Calculated properties

Formula	Space group	Theory	Remark	Highest zone-center phonon [cm⁻¹]
YGaN2	P3m1, trigonal	GGA-PBE	without LO-TO splitting	606